{"compound": "MgPb3SnTe5", "space_group": "R3m", "method": "B3LYP", "calculated band gap [eV]": 1.47}
{"compound": "CaSiO2S", "space_group": "P4mm", "method": "MACE-MPA-0 (machine-learned potential)", "single-crystal elastic constant C44 [GPa]": 64.36, "ν_VRH": 0.257, "longitudinal sound velocity vl (polycrystalline) [km s⁻¹]": 8.463, "polycrystalline shear wave velocity [km s⁻¹]": 4.839, "elastic-constant Debye temperature TD [K]": 667.8}
{"compound": "Ba2MgSi", "space_group": "Amm2", "method": "PBEsol", "Voigt–Reuss–Hill shear modulus [GPa]": 11.55, "Hill-averaged Young's modulus [GPa]": 29.77, "ν_VRH": 0.288, "longitudinal sound velocity vl (polycrystalline) [km s⁻¹]": 3.188, "polycrystalline shear wave velocity [km s⁻¹]": 1.738, "elastic-constant Debye temperature TD [K]": 175.6}
{"compound": "CoGe2", "space_group": "Cmce", "system": "+1.5% (001) biaxial strain", "expt.": "unstrained CoGe2 (phase not stated): band gap 0 eV (metallic, no gap)", "method": "HSE06", "calculated band gap [eV]": 0.00}
{"compound": "AcAg2BS4", "space_group": "I222", "method": "PBEsol", "polycrystalline shear wave velocity [km s⁻¹]": 2.140, "elastic-constant Debye temperature TD [K]": 266.6}
{"compound": "Nb2Au", "space_group": "P4/nmm", "method": "HSE06", "calculated band gap [eV]": 0.00}
{"compound": "zinc-blende MgSe", "system": "+2.4% (111) biaxial strain", "method": "PBEsol", "ε(0)": 7.4}
{"compound": "KRbAuBr3F", "space_group": "Pm", "method": "LDA", "remark": "doubtful: it includes the strain energy of another functional's geometry", "ΔEf [eV atom⁻¹]": -1.50}
{"compound": "HgCd3S4", "space_group": "P-4m2", "method": "PBEsol", "V/N [Å³/atom]": 25.0}
{"compound": "Ba2Al4Si3Sn", "space_group": "P-4m2", "method": "SG4", "remark": "without LO-TO splitting", "highest Γ-point phonon frequency [cm^-1]": 354}
{"compound": "SrAuP", "space_group": "P-6m2", "method": "HSE06", "V/N [Å³/atom]": 23.3}
{"compound": "BaAg2Si2", "space_group": "I4/mmm", "method": "HSE06", "calculated band gap [eV]": 0.00}